[DFT-HSE06] As1 Sc3 Te2 in C2/c, neutral Sc vacancy defect (site 1 of 2), 36 atoms per supercell: electronic density of states near the Fermi level (within about 0.4 eV) = 0.387 states/eV per atom
[DFT-r2SCAN] Ag4 Cu1, (001) surface slab, thickness ≈ 11 Å, indexed as {103} in the underlying tetragonal cell, Au substituted for the outermost Ag: electron work function = 4.83 eV
[HSE03] ZrNb2Mo in P4/mmm, (110) surface, 4.6 Å film: calculated E_g = 0.00 eV
[MS-PBEl] Mo1 P2 in Cmc21, (100) surface plane, slab thickness = 6.2 Å: electronic density of states near the Fermi level (within about 0.2 eV) = 0.735 states/eV per atom
[DFT-HSE06] Al3 In2 P3 Sb2 in R3m, Cd-for-In substitution (next to 1 P and 3 Sb), 1 out of 8 (remark: doubtful): M_tot per cell = 0.000 μ_B, largest local magnetic moment (spin contribution) = 0.000 μ_B
[DFT-PBEsol] Al1 In3 Pd4 in R3, Zn-for-In substitution, 1 out of 12: electronic density of states near the Fermi level (within about 0.4 eV) = 0.346 states/eV per atom
[r2SCAN+rVV10] As2 Be1 Ge1 Na2 in P3m1, neutral Ge antisite on the As site (next to 3 Ge), 54 atoms per supercell: calculated maximum bandgap in the neighbourhood of the Fermi energy = 0.957 eV, calculated energy gap between occupied and unoccupied states = 0.000 eV
[DFT-r2SCAN] Bi1 Ga1 O3 in Pmc21, (010) surface plane, slab thickness = 5.9 Å: IP = 5.42 eV
[DFT-r2SCAN] Ba2 Mg1 Sr8 in C2/m, (001) surface plane, slab thickness = 8.7 Å: ⟨d_NN⟩ = 3.904 angstrom, slab thickness between the outermost nuclei = 7.388 angstrom, minimum distance between any two atoms = 3.719 angstrom
[PBEsol+DMFT] MnRhTe, (110) film, about 11 Å thick (on the ordered crystal's own axes): maximum long-time d-shell magnetic moment in the paramagnetic phase = 3.969 μ_B, largest instantaneous d-shell magnetic moment = 4.053 μ_B
[DFT-PBEsol] Ba1 In9 Ir2 in P6/mmm, Ru-for-Ir substitution, 1 out of 4: ΔE_sub = 0.22 eV
[PBEsol+DMFT] Pd6 Ta1 V1 in P4/mmm: maximum long-time d-shell magnetic moment in the paramagnetic phase = 2.632 μ_B, largest instantaneous d-shell magnetic moment = 2.946 μ_B
[DFT-r2SCAN] Sb1 Sc2 Te1 in R3m: formation enthalpy = -1.19 eV/atom
[HSE12s] C1 Cr1 N1 Nb1 in R3m, (11-20) surface plane, slab thickness = 9.2 Å: net spin moment = 0.50 Bohr magnetons per atom
[DFT-PBEsol] As1 Ni1 O4 in I41md, (110) surface plane, slab thickness = 13.2 Å: net spin moment = 0.16 Bohr magnetons per atom
[HSE03] Pt2 Ta1, (001) surface slab, thickness ≈ 8 Å, indexed as {11-20} in the underlying hexagonal cell, Al substituted for the outermost Ta (remark: doubtful: this k-mesh is coarse for a metal): electron work function = 4.59 eV
[mBEEF] Ta3Pd in Cmmm: electronic density of states near the Fermi level (within about 0.2 eV) = 0.927 states/eV per atom, average Fermi velocity = 4.194 10⁵ m/s
[DFT-HSE06] O6 Sn1 Ti2 in P-31m: formation enthalpy = -2.65 eV/atom
[DFT-PBEsol] MnPd12Sb3 in P4/mmm, neutral Pd vacancy (site 4 of 5), 32-atom cell, from the pure elements: E_form = 1.40 eV
[r2SCAN+D3(BJ)] Ge1 S2 Si1 in Cm: volume per atom = 22.9 A^3/atom
[DFT-PBEsol] Co2 Mn1 Sn1 in P4/mmm, neutral Co antisite on the Sn site, 32 atoms per supercell: electronic density of states near the Fermi level (within about 0.4 eV) = 0.669 states/eV per atom, spin polarization around the Fermi energy = 4.62 %, M_tot per cell = 44.14 μ_B, largest local magnetic moment (spin contribution) = 3.227 μ_B
[AM05] As1 B24 C5 in Cm, far configuration (remark: doubtful: it includes the strain energy of another functional's geometry): pair interaction energy (negative = attractive) = -0.404 eV
[DFT-r2SCAN] Co1 Ir3 in P-6m2, (11-20) surface plane, slab thickness = 8.1 Å (remark: doubtful): electron work function = 4.84 eV
[AM05] Al8C2S3O5 in P1 (remark: doubtful: it includes the strain energy of another functional's geometry): ΔE_mix vs. Cmc21 Al4CO4 and Cmc21 Al4CS4 = 80.64 meV per atom
[DFT-PBEsol] IrPd2Sn4 in R-3m, (10-11) surface, 10.8 Å film: surface energy = 0.99 J/m²
[DFT-HSE06] TlHCl2 in P21/m, sheet, 1 layer: IP = 7.37 eV
[HISS] Hf1 In2 O7 Si1 in Cm, (010) surface plane, slab thickness = 4.4 Å: calculated minimum vertical band gap = 4.481 eV
[DFT (LDA)] Pt2 S3 Se1, neutral S antisite on the Se site in a sheet, 36 atoms per supercell (remark: doubtful): IP = 6.28 eV
[DFT-PBEsol] In1 La2 O6 Sc1 in P21/c: minimum distance between any two atoms = 2.093 angstrom
[DFT-r2SCAN] La1 Rh1 Sn3 in I4mm, (100) surface plane, slab thickness = 4.7 Å: ⟨d_NN⟩ = 2.760 angstrom, slab thickness between the outermost nuclei = 3.647 angstrom, minimum distance between any two atoms = 2.620 angstrom
[DFT-HSE06] Fe4 Ni1 Pd4 in I4/mmm, (100) surface plane, slab thickness = 8.0 Å: calculated E_g = 0.00 eV
[v2-sregTM] NdCuSi in P63/mmc: net spin moment = 1.03 Bohr magnetons per atom